Computed values

CsPdPu2S4 in Cmcm by r²SCAN => mean energy of the filled plutonium 5f states measured from the Fermi level -0.98 eV, sulfur 3p occupation number per atom 4.6, mean energy of the filled sulfur 3p states measured from the Fermi level -3.25 eV
CsCeFeSe3 in Cmcm by r²SCAN+rVV10 => mean energy of the filled iron 3d states measured from the Fermi level -3.59 eV, selenium 4p occupation number per atom 4.8, mean energy of the filled selenium 4p states measured from the Fermi level -2.96 eV
CaLa4Sb5 in Immm by r²SCAN+rVV10 => mean energy of the filled antimony 5p states measured from the Fermi level -1.17 eV
La4SbAsTe2 in P2/m by r²SCAN+rVV10 => mean energy of the filled tellurium 5s states measured from the Fermi level -11.98 eV, tellurium 5p occupation number per atom 4.4, mean energy of the filled tellurium 5p states measured from the Fermi level -3.72 eV
LaCo2As2 in I4/mmm by r²SCAN => mean energy of the filled arsenic 4s states measured from the Fermi level -11.97 eV, arsenic 4p occupation number per atom 3.6, mean energy of the filled arsenic 4p states measured from the Fermi level -4.32 eV
Lu6Co30P19 in P-6 by r²SCAN => mean energy of the filled phosphorus 3p states measured from the Fermi level -5.50 eV
La4RhAsTe2 in P2/m by r²SCAN+rVV10 => mean energy of the filled tellurium 5p states measured from the Fermi level -3.43 eV
KCuZrTeS2 in Cmcm by r²SCAN+rVV10 => mean energy of the filled tellurium 5s states measured from the Fermi level -11.97 eV, tellurium 5p occupation number per atom 4.7, mean energy of the filled tellurium 5p states measured from the Fermi level -3.42 eV, sulfur 3p occupation number per atom 4.8, mean energy of the filled sulfur 3p states measured from the Fermi level -4.12 eV
Ag2SbTeSe2 in Cmc21 by r²SCAN+rVV10 => mean energy of the filled tellurium 5s states measured from the Fermi level -11.22 eV, tellurium 5p occupation number per atom 4.4, mean energy of the filled tellurium 5p states measured from the Fermi level -2.58 eV, selenium 4p occupation number per atom 4.7, mean energy of the filled selenium 4p states measured from the Fermi level -2.98 eV
La2Cu3AuAs4 in P-4m2 by r²SCAN => mean energy of the filled gold 5d states measured from the Fermi level -5.56 eV, arsenic 4s occupation number per atom 1.6, mean energy of the filled arsenic 4s states measured from the Fermi level -11.73 eV, arsenic 4p occupation number per atom 3.9, mean energy of the filled arsenic 4p states measured from the Fermi level -4.04 eV
Tl3Mn2CrSe6 in C2/m by r²SCAN => mean energy of the filled chromium 3d states measured from the Fermi level -2.34 eV, selenium 4p occupation number per atom 4.7, mean energy of the filled selenium 4p states measured from the Fermi level -2.94 eV
UV2Se6 in C2/m by r²SCAN+rVV10 => mean energy of the filled selenium 4p states measured from the Fermi level -2.47 eV
BaSn2Bi2 in R-3m by r²SCAN+rVV10 => mean energy of the filled bismuth 6s states measured from the Fermi level -11.16 eV, bismuth 6p occupation number per atom 3.9, mean energy of the filled bismuth 6p states measured from the Fermi level -2.48 eV
CsCuPaS4 in P21/m by r²SCAN+rVV10 => mean energy of the filled protactinium 5f states measured from the Fermi level -1.87 eV, sulfur 3p occupation number per atom 4.5, mean energy of the filled sulfur 3p states measured from the Fermi level -3.04 eV
La4GaAsSe2 in P2/m by r²SCAN+rVV10 => mean energy of the filled selenium 4p states measured from the Fermi level -3.87 eV
Y4AuCSb in Cmcm by r²SCAN => mean energy of the filled antimony 5s states measured from the Fermi level -9.80 eV, antimony 5p occupation number per atom 3.9, mean energy of the filled antimony 5p states measured from the Fermi level -2.97 eV
Ho5Zr3Ni16As12 in P-62m by r²SCAN => mean energy of the filled arsenic 4s states measured from the Fermi level -12.46 eV, arsenic 4p occupation number per atom 3.9, mean energy of the filled arsenic 4p states measured from the Fermi level -4.74 eV
ZrSnS2 in R-3m by r²SCAN => mean energy of the filled sulfur 3p states measured from the Fermi level -4.10 eV
B1 lanthanum arsenide by r²SCAN+rVV10 => mean energy of the filled arsenic 4p states measured from the Fermi level -1.57 eV
LiYbBi in Pnma by r²SCAN+rVV10 => mean energy of the filled bismuth 6p states measured from the Fermi level -2.96 eV
La6SnBi2Te3 in C2/m by r²SCAN+rVV10 => mean energy of the filled tin 5p states measured from the Fermi level -1.35 eV, bismuth 6s occupation number per atom 1.6, mean energy of the filled bismuth 6s states measured from the Fermi level -10.81 eV, bismuth 6p occupation number per atom 3.7, mean energy of the filled bismuth 6p states measured from the Fermi level -2.27 eV, tellurium 5s occupation number per atom 1.6
CsRhUSe3 in Cmcm by r²SCAN+rVV10 => mean energy of the filled uranium 5f states measured from the Fermi level -0.97 eV, selenium 4p occupation number per atom 4.4, mean energy of the filled selenium 4p states measured from the Fermi level -3.24 eV
K3Ag2PuBr9 in C2/m by r²SCAN+U => mean energy of the filled plutonium 5f states measured from the Fermi level -1.77 eV, bromine 4p occupation number per atom 5.5, mean energy of the filled bromine 4p states measured from the Fermi level -2.25 eV
AmScSb in P4/nmm by r²SCAN+rVV10 => mean energy of the filled antimony 5s states measured from the Fermi level -9.88 eV, antimony 5p occupation number per atom 3.7, mean energy of the filled antimony 5p states measured from the Fermi level -3.11 eV